Computed values

1. CdHg4Se3Te2 (100) (Imm2), 6.7 Å film: PBEsol VBM depth below vacuum 5.06 eV
2. LaNiBi (110) (F-43m), 4.7 Å film: PBEsol VBM depth below vacuum 3.28 eV
3. HgZn4S2Te3 (11-20) (R3m), 8.3 Å film: mBEEF VBM depth below vacuum 5.65 eV
4. Pb2HgF6 (110) (Immm), 10.0 Å film: r2SCAN VBM depth below vacuum 7.10 eV
5. TaGaOCl4 (C2), atomically thin sheet, 1 layer: HSE06 VBM depth below vacuum 7.48 eV
6. perovskite YGaO3 (Pnma), (001) surface, 7.9 Å film: r2SCAN VBM depth below vacuum 6.26 eV
7. SiS (Cmc21), atomically thin sheet, 1 layer: r2SCAN VBM depth below vacuum 5.16 eV
8. ZnPSeS2 (C2/m), atomically thin sheet, 2 layers: r2SCAN+D4 VBM depth below vacuum 6.09 eV
9. RbLiZnO2 (100) (C2/m), 14.3 Å film: PBEsol VBM depth below vacuum 2.93 eV
10. ScSe2 (001) (C2/m), 15.7 Å film: PBEsol VBM depth below vacuum 5.00 eV
11. In2Al2P3As (11-20) (P3m1), 6.1 Å film: sX-LDA VBM depth below vacuum 5.94 eV
12. WMo2Se4Te2, Bi-on-Se substitution (site 2 of 4) in a sheet, 1 in 12: MS0 (remark: doubtful) VBM depth below vacuum 5.39 eV
13. Rb2TiBr4I2 (C2/m), (110) surface, 12.4 Å film: PBEsol VBM depth below vacuum 5.80 eV
14. AgCd2GaSe4 (100) (I-42m), 12.0 Å film: HSE06 VBM depth below vacuum 6.48 eV
15. Mg2ZnN2 (100) (C2/m), 13.9 Å film: r2SCAN VBM depth below vacuum 4.28 eV
16. LiCrBr4, neutral Cr vacancy in a sheet, 36-atom cell: optPBE-vdW VBM depth below vacuum 6.76 eV
17. In3Ga3Se4Te2 (Cm), sheet, 1 layer: r2SCAN+D3(BJ) (remark: doubtful) VBM depth below vacuum 5.68 eV
18. HgZn3S3Se (11-20) (R3m), 7.8 Å film: HISS VBM depth below vacuum 6.82 eV
19. SiTe2 (P21/c), atomically thin sheet, 1 layer: r2SCAN+D3(BJ) VBM depth below vacuum 5.34 eV
20. SrAgBiSe3 (010) (P21/m), 8.4 Å film: HLE17 VBM depth below vacuum 6.36 eV
21. CsRbTlSb (100) (Imm2), 9.2 Å film: HSE06 VBM depth below vacuum 2.37 eV
22. W2SeTe3 (P2/m), atomically thin sheet, 2 layers: r2SCAN VBM depth below vacuum 4.63 eV
23. KHO (010) (P21/c), 3.9 Å film: HSE06 VBM depth below vacuum 5.21 eV
24. LaAuO (11-20) (R-3m), 4.1 Å film: HSE06 VBM depth below vacuum 4.16 eV
25. Ga6Se5S (Cm), atomically thin sheet, 2 layers: HISS (remark: doubtful) VBM depth below vacuum 6.37 eV
26. Ra2MgF6 (100) (I4/mmm), 4.1 Å film: HSE12 VBM depth below vacuum 9.72 eV
27. Ge2PtSe2Te2, Ga-on-Ge substitution in a sheet, 1 in 10: N12-SX (remark: doubtful) VBM depth below vacuum 5.81 eV
28. Ag2GeS2Te (100) (Imm2), 8.3 Å film: PBEsol VBM depth below vacuum 5.37 eV
29. CaPb2Br6, Te-on-Br substitution (next to 3 Pb) in a sheet, 1 in 18: r2SCAN (remark: doubtful) VBM depth below vacuum 6.71 eV
30. TiSn3S2Se6 (Cm), atomically thin sheet, 1 layer: r2SCAN+D3(BJ) VBM depth below vacuum 6.23 eV
31. KHBr2 (100) (I4/mcm), 7.3 Å film: LDA VBM depth below vacuum 7.13 eV
32. Pb4SnSe4Te (010) (Cm), 4.3 Å film: PBEsol VBM depth below vacuum 4.66 eV